amorphous multicomponent oxide with In, Ga and Zn cations in a mole ratio of 5:1:3, In atom (bonded to 5 O at 2.05 to 2.28 Å), quenched sample no. 3, free of defects by r²SCAN with semicore states (remark: such values missed their lab check, which had only other elements; a learned potential made the glass) => quadrupole coupling C_Q of ¹¹⁵In -100 MHz
monoclinic ZrO$_2$, $\mathrm{S_{O}}$, 3-fold Zr-coordinated O site, mean distance 2.09 Å, total magnetic moment 1 μB for q = +3 and 0 μB for q = +2, metastable configuration for q = +2 by r2SCAN meta-GGA (remark: it has rearranged away from the named sites; one charge is never the lowest (negative U); such values missed their lab check) => relaxation energy (charge +3, from the geometry of charge +2) 0.85 eV, Huang Rhys factor (charge +3, from the geometry of charge +2) 21, effective phonon energy (charge +3, along the +3/+2 configuration coordinate) 33 meV, relaxation energy (charge +2, from the geometry of charge +3) 1.00 eV, Huang Rhys factor (charge +2, from the geometry of charge +3) 24, effective phonon energy (charge +2, along the +3/+2 configuration coordinate) 34 meV
FeAl$_6$ (Cmcm), geometry optimized at the r²SCAN level, axis convention b < a < c by HSE06 hybrid DFT => mean Fermi velocity 6.13 ×10⁵ m/s
OsAl (Pm-3m), randomly placed Al vacancies, 6.1 per 100 lattice sites, or 12% of the Al sites, atoms at rest, averaged over directions by r²SCAN + Kubo-Greenwood on PBEsol geometries (remark: not checked against measurements; spin-orbit coupling, which is left out, would probably raise it) => residual resistivity 45.5 μΩ cm, residual resistivity per defect concentration 7.4 μΩ cm per % of sites
gas-phase dissociation AlMe(OMe)⁻ → Al(OMe) + CH3⁻ by ωB97M-V//ωB97X-D3(BJ) (remark: not checked against measurements) => dissociation energy at 0 K 2.34 eV
regular network Zn-O bond near the interface of a-InGaZnO$_4$ with an a-HfO$_2$ overlayer, 0.4 Å into the amorphous HfO2 from interface 1, total charge 0, reaction: among the atoms of Zn-O + HF, a step that breaks Ga-O, Ga-O, Zn-O, Zn-O, O-H, Hf-O and Hf-O and forms Zn-O, O-H and Hf-O by HISS (remark: one path at one site in one model; not checked against measurements) => reaction energy (final less initial state) -0.37 eV
amorphous InGaZnO4 of low density (5.53 g/cm³), interstitial H (charge 0; as H on metal; nearest metals Zn at 1.7 Å, Zn at 1.8 Å, Ga at 3.1 Å, Zn at 3.4 Å and Ga at 3.6 Å) by r2SCAN meta-GGA (remark: not checked against measurements; a learned potential made the glass; the structure isn't a minimum in HSE06; this form is never the stable one in HSE06) => standard deviation of the whole ESR pattern from In, Ga and H hyperfine splittings 10.3 mT, standard deviation of the whole ESR pattern from In, Ga and H hyperfine splittings (without the nucleus that adds most) 2.5 mT, participation ratio of the spin (as a share of a cell of about 170 atoms) 0.039
O diffusion along the (10-13)[1-210] symmetric tilt grain boundary in hcp Ru by r2SCAN meta-GGA (remark: this method missed its lab check) => segregation energy from its most stable site in bulk Ru (negative if bound) -1.08 eV
amorphous Al$_2$O$_3$ film surface with an areal OH density of 7.2/nm², MoCl5 adsorbed on a full inhibitor layer of benzotriazole (bound by benzotriazole + OH* → C6H4N3* + H2O; 3.6 per nm²), less one molecule per cell,, in-plane cell area 1.11 nm², pressure of the gas 10 Pa by transition-state theory on rev-vdW-DF2//r²SCAN+rVV10 (remark: not checked against measurements; one patch of a glass that a learned potential made; the slab has a lower form; with estimated vibrations) => log10 of the equilibrium fractional coverage by the intact molecule, ignoring reactions (400 °C) -5.1
Mg2Cu3Si (P63/mmc), r2SCAN structure by DFT (PBEsol) => product ρλ of resistivity and mean free path (constant mean free path, along a) 20.4 ×10⁻¹⁶ Ω m², product ρλ of resistivity and mean free path (constant mean free path, along c) 9.26 ×10⁻¹⁶ Ω m², product ρλ of resistivity and mean free path (constant mean free path, from the conductivity's mean over directions) 14.6 ×10⁻¹⁶ Ω m²
Si(100)-(2×1), with one H on each dimer atom, surface Si atom (bonded to H and 2 Si, and to C of the adsorbate; 0.1 Å above the adsorbate-free surface's top heavy atom) beside reacted ZnMe2 (split into CH3Zn (on Si) and CH3 (on Si)), coverage 0.85 per nm² by r²SCAN on r²SCAN+rVV10 geometries (remark: other products may be lower) => Bader charge of Si (ground state) 1.35 e, Bader charge of Si (with the core hole, counting its charge) 0.06 e
amorphous In-Ga-Zn oxide (In:Ga:Zn = 1:1:2), O atom (bonded to 2 In and 2 Zn; 2.90 Å from the defect) at an O vacancy (charge 0; the missing O was bonded to 1 In, 1 Ga and 2 Zn; nearest metals Zn at 1.6 Å, Zn at 1.7 Å, In at 2.1 Å, Ga at 2.9 Å and Ga at 3.7 Å) by LAK on r²SCAN geometries (remark: such values missed their lab check; a learned potential made the glass; includes a lasting rearrangement of the glass) => quadrupole coupling C_Q of ¹⁷O 2.39 MHz